Compound & Space group & Case & Method & Substitution energy [eV] \\
\hline
Cu₂HgSiS₄ & Pmn2₁, no. 31 & Zn on the Hg site, 1 in 4 & PET-OMat-S (machine-learned potential) & -1.2 \\
HfSeTe & Cm & Sb substituting for Te (site 4 of 5), 1 in 10 & rVV10 & 1.3 \\
Ca₂NbPt₃Ge₄ & C222, no. 21 & Al on the Ge site (site 3 of 3), 1 in 12 & DFT (PBEsol) & 0.7 \\
Sc₂Se & P6₃/mmc, no. 194 & Ta on the Sc site, 1 in 16 & SevenNet-0 (machine-learned potential) & 0.5 \\